First-principles data

LaCe3B24 (P4/mmm, tetragonal) by r2SCAN meta-GGA => La 5d orbital occupancy per atom 1.6, barycentre of the filled part of the La 5d band referenced to the Fermi energy -4.82 eV, La 4f orbital occupancy per atom 0.3, barycentre of the filled part of the La 4f band referenced to the Fermi energy -2.63 eV, Ce 5d orbital occupancy per atom 1.6, barycentre of the filled part of the Ce 5d band referenced to the Fermi energy -4.78 eV
Hf6PtAl2 (P-62m, hexagonal) by r2SCAN meta-GGA => Hf 5d orbital occupancy per atom 3.0, barycentre of the filled part of the Hf 5d band referenced to the Fermi energy -1.73 eV, Pt 5d orbital occupancy per atom 8.7, barycentre of the filled part of the Pt 5d band referenced to the Fermi energy -4.56 eV, Al 3p orbital occupancy per atom 2.4, barycentre of the filled part of the Al 3p band referenced to the Fermi energy -2.31 eV
Mg6AuSn2 (Immm) by r2SCAN meta-GGA => Au 5d orbital occupancy per atom 9.8, barycentre of the filled part of the Au 5d band referenced to the Fermi energy -5.07 eV, Sn 5s orbital occupancy per atom 1.8, barycentre of the filled part of the Sn 5s band referenced to the Fermi energy -7.49 eV, Sn 5p orbital occupancy per atom 4.4, barycentre of the filled part of the Sn 5p band referenced to the Fermi energy -2.16 eV
C12H14N2O4SZn (P-1) by r2SCAN+rVV10 => N 2p orbital occupancy per atom 3.5, VBM-referenced center of mass of the occupied N 2p partial DOS -4.83 eV, H 1s orbital occupancy per atom 0.6, VBM-referenced center of mass of the occupied H 1s partial DOS -5.80 eV, Zn 3d orbital occupancy per atom 9.9, VBM-referenced center of mass of the occupied Zn 3d partial DOS -4.90 eV
Hf3Zn3C (Fd-3m) by r2SCAN meta-GGA => Hf 5d orbital occupancy per atom 3.2, barycentre of the filled part of the Hf 5d band referenced to the Fermi energy -2.51 eV, Zn 3d orbital occupancy per atom 9.9, barycentre of the filled part of the Zn 3d band referenced to the Fermi energy -7.48 eV, C 2p orbital occupancy per atom 3.4, barycentre of the filled part of the C 2p band referenced to the Fermi energy -3.65 eV
Na2InVBr6 (P1) by r2SCAN+U+rVV10 => In 5s orbital occupancy per atom 1.9, VBM-referenced center of mass of the occupied In 5s partial DOS -2.48 eV, In 5p orbital occupancy per atom 0.9, V 3d orbital occupancy per atom 3.4, VBM-referenced center of mass of the occupied V 3d partial DOS -2.30 eV, Br 4p orbital occupancy per atom 5.5
TlBa4Bi3O12 (C2/m) by r2SCAN meta-GGA => Bi 6s orbital occupancy per atom 1.2, barycentre of the filled part of the Bi 6s band referenced to the Fermi energy -9.23 eV, Bi 6p orbital occupancy per atom 1.2, barycentre of the filled part of the Bi 6p band referenced to the Fermi energy -4.85 eV, O 2p orbital occupancy per atom 5.1, barycentre of the filled part of the O 2p band referenced to the Fermi energy -2.81 eV
Cu4HfS4 (I-42m, tetragonal) by r2SCAN meta-GGA => Cu 3d orbital occupancy per atom 9.7, VBM-referenced center of mass of the occupied Cu 3d partial DOS -1.85 eV, Hf 5d orbital occupancy per atom 3.2, S 3p orbital occupancy per atom 4.8, VBM-referenced center of mass of the occupied S 3p partial DOS -3.89 eV
C28H20Cl6FeN4 (P-1, triclinic) by r2SCAN+rVV10 => C 2p orbital occupancy per atom 2.6, VBM-referenced center of mass of the occupied C 2p partial DOS -5.57 eV, Cl 3p orbital occupancy per atom 5.1, VBM-referenced center of mass of the occupied Cl 3p partial DOS -4.15 eV
LiYPb2 (P4/mmm) by r2SCAN meta-GGA => Y 4d orbital occupancy per atom 2.1, barycentre of the filled part of the Y 4d band referenced to the Fermi energy -2.26 eV, Pb 6s orbital occupancy per atom 1.6, barycentre of the filled part of the Pb 6s band referenced to the Fermi energy -8.82 eV, Pb 6p orbital occupancy per atom 2.8, barycentre of the filled part of the Pb 6p band referenced to the Fermi energy -2.36 eV
YMn4Ga4Al4 (I4/mmm) by r2SCAN meta-GGA => Y 4d orbital occupancy per atom 2.3, barycentre of the filled part of the Y 4d band referenced to the Fermi energy -2.49 eV, Mn 3d orbital occupancy per atom 5.8, barycentre of the filled part of the Mn 3d band referenced to the Fermi energy -2.39 eV, Ga 4s orbital occupancy per atom 1.1, barycentre of the filled part of the Ga 4s band referenced to the Fermi energy -6.65 eV
Y3Co2Al5 (P4/mbm, tetragonal) by r2SCAN meta-GGA => Y 4d orbital occupancy per atom 2.2, barycentre of the filled part of the Y 4d band referenced to the Fermi energy -2.15 eV, Co 3d orbital occupancy per atom 8.0, barycentre of the filled part of the Co 3d band referenced to the Fermi energy -1.50 eV, Al 3p orbital occupancy per atom 2.3, barycentre of the filled part of the Al 3p band referenced to the Fermi energy -2.74 eV
C7H12ClNO6 (P-1, triclinic) by r2SCAN+rVV10 => N 2p orbital occupancy per atom 3.9, VBM-referenced center of mass of the occupied N 2p partial DOS -8.05 eV, Cl 3p orbital occupancy per atom 5.6, VBM-referenced center of mass of the occupied Cl 3p partial DOS -1.58 eV
C10H28Co2N2O18 (P-1) by r2SCAN+U+rVV10 => C 2p orbital occupancy per atom 2.4, VBM-referenced center of mass of the occupied C 2p partial DOS -6.12 eV, O 2p orbital occupancy per atom 4.9, VBM-referenced center of mass of the occupied O 2p partial DOS -3.93 eV
C14H8Br6 (P-1) by r2SCAN+rVV10 => C 2p orbital occupancy per atom 3.0, H 1s orbital occupancy per atom 0.7, VBM-referenced center of mass of the occupied H 1s partial DOS -6.05 eV, Br 4p orbital occupancy per atom 5.1, VBM-referenced center of mass of the occupied Br 4p partial DOS -2.39 eV
C4H10N4Si (P21) by r2SCAN+rVV10 => H 1s orbital occupancy per atom 0.8, VBM-referenced center of mass of the occupied H 1s partial DOS -4.96 eV